First-principles data

According to LDA, h-BN (space group P6_3/mmc) (ε = -2.4% along [1-100], all other strain components zero) has a strain-induced change in total energy of 14.77 meV atom⁻¹ and a stress along the uniaxial loading direction (positive for tension) of -22.86 GPa.
At the MACE-MPA-0 (machine-learned potential) level, MnMg4O5 (space group R-3m) (+1.6% uniaxial strain parallel to [0001]) shows a strain-induced change in total energy of 2.210 meV atom⁻¹ and a stress along the uniaxial loading direction (positive for tension) of 4.432 GPa.
According to CHGNet 0.3.0 (machine-learned potential), m-Ni4B3 ((100) plane strained biaxially by +2%, remaining dimensions unchanged) has a strain-induced change in total energy of 6.029 meV atom⁻¹ and an average in-plane stress (tensile positive) of 5.846 GPa.
According to revPBE, ZrGe2SiO8 (space group Cmmm) (-0.8% biaxial strain in the (001) plane) has a strain-induced change in total energy of 1.225 meV atom⁻¹ and an average in-plane stress (tensile positive) of -2.451 GPa.
At the PET-OMat-S (machine-learned potential) level, ZrTiGe2Si2 (space group F222) (-0.75% biaxial strain in the (001) plane) shows a strain-induced change in total energy of 1.410 meV atom⁻¹ and an average in-plane stress (tensile positive) of -1.829 GPa.
At the PET-OMAD-S (machine-learned potential) level, AlGaIn4P6 (space group Cm) (shear strain of +1.12% between the [001] and [010] directions) shows a strain-induced change in total energy of 0.209 meV atom⁻¹ and a shear stress component of 0.247 GPa.
At the CHGNet 0.3.0 (machine-learned potential) level, a two-dimensional structure of SnHfSeS3 (uniaxial strain εxx = -2%, x ∥ shortest lattice vector) shows a strain-induced change in total energy of 1.234 meV atom⁻¹ and a uniaxial stress as force per unit width (positive for tension) of -0.506 N/m.
According to GFN1-xTB (tight binding), Ga6P5As (space group P3m1) (-1% biaxial strain parallel to (0001)) has a strain-induced change in total energy of 2.229 meV atom⁻¹ and an average in-plane stress (tensile positive) of -1.605 GPa.
At the SevenNet-0 (machine-learned potential) level, Bi2TaSbO8 (space group Cm) (+0.75% biaxial strain in the (010) plane) shows a strain-induced change in total energy of 0.626 meV atom⁻¹ and an average in-plane stress (tensile positive) of 0.916 GPa.
At the PET-OMAD-S+D3(BJ) (machine-learned potential) level, monoclinic Ag2CO3 (+3% biaxial strain parallel to (100)) shows a strain-induced change in total energy of 9.474 meV atom⁻¹ and an average in-plane stress (tensile positive) of 4.116 GPa.
According to PW91, LaAgO2 (space group P-6m2) (-1.5% biaxial strain in the (0001) plane) (remark: doubtful: it includes the strain energy of another functional's geometry) has a strain-induced change in total energy of 3.252 meV atom⁻¹.
According to PBE, Al3InAs4 (space group P-43m) (-0.5% uniaxial strain along [110]) has a strain-induced change in total energy of 0.190 meV atom⁻¹ and a stress along the uniaxial loading direction (positive for tension) of -0.479 GPa.
At the PBE level, ordered Mg0.5Zn0.5Se (space group P6_3mc) (+3.6% biaxial strain parallel to (0001)) shows a strain-induced change in total energy of 17.46 meV atom⁻¹ and an average in-plane stress (tensile positive) of 2.996 GPa.
According to PBE, PdPBr (space group P2_12_12_1) (-1% biaxial strain parallel to (100)) has a strain-induced change in total energy of 1.073 meV atom⁻¹ and an average in-plane stress (tensile positive) of -0.774 GPa.
According to PBE, rhombohedral TiBaO3 (-0.8% biaxial strain parallel to (0001)) has a strain-induced change in total energy of 1.687 meV atom⁻¹ and an average in-plane stress (tensile positive) of -2.357 GPa.
At the PBE+D3(BJ) level, ordered GeS1.75Se0.25 (space group P3m1) ((0001) plane strained biaxially by +3%, remaining dimensions unchanged) shows a strain-induced change in total energy of 18.29 meV atom⁻¹ and an average in-plane stress (tensile positive) of 4.791 GPa.
According to CHGNet 0.3.0 (machine-learned potential), TiZrPb2O6 (space group R3m) ((0001) plane strained biaxially by +1.6%, remaining dimensions unchanged) has a strain-induced change in total energy of 5.617 meV atom⁻¹ and an average in-plane stress (tensile positive) of 3.978 GPa.
According to rigid-ion Morse (force field), Ti2SrBaO6 (space group Fm-3m) (-0.75% uniaxial strain parallel to [111]) has a strain-induced change in total energy of 0.676 meV atom⁻¹ and a stress along the uniaxial loading direction (positive for tension) of -2.319 GPa.
At the r2SCAN level, wurtzite AlSb (space group P63mc) (+2.4% biaxial strain in the (0001) plane) shows a strain-induced change in total energy of 13.04 meV atom⁻¹ and an average in-plane stress (tensile positive) of 2.841 GPa.
According to PET-OMAD-S+D3(BJ) (machine-learned potential), ordered AlSe0.5S0.5 (space group P-6m2) ((0001) plane strained biaxially by -2.25%, remaining dimensions unchanged) has a strain-induced change in total energy of 9.348 meV atom⁻¹ and an average in-plane stress (tensile positive) of -3.192 GPa.
According to PBE, OsAl2 (space group I4/mmm) (+1.6% biaxial strain in the (001) plane, other dimensions held) has a strain-induced change in total energy of 9.633 meV atom⁻¹ and an average in-plane stress (tensile positive) of 6.640 GPa.
At the PBEsol level, Zr2SrBaO6 (space group P4/mmm) (+1.2% biaxial strain parallel to (001)) shows a strain-induced change in total energy of 4.330 meV atom⁻¹ and an average in-plane stress (tensile positive) of 4.190 GPa.
At the PET-OMat-S (machine-learned potential) level, InGa5N6 (space group R3) (-0.8% biaxial strain in the (11-20) plane) shows a strain-induced change in total energy of 1.603 meV atom⁻¹ and an average in-plane stress (tensile positive) of -2.639 GPa.
According to PET-OMAD-S (machine-learned potential), AlGa2P3 (space group P3m1) (shear strain of +2.4% between the [11-20] and [1-100] directions) has a strain-induced change in total energy of 1.794 meV atom⁻¹ and a shear stress component of 1.173 GPa.